Calculated properties

Q: What does HSE06 give for Fe3RuO6 (R3)?
A: The theoretical band gap is 1.48 eV.

Task: estimate the r2SCAN result for SnRe₂O₆ (No. 162).
Answer: theoretical band gap 0.78 eV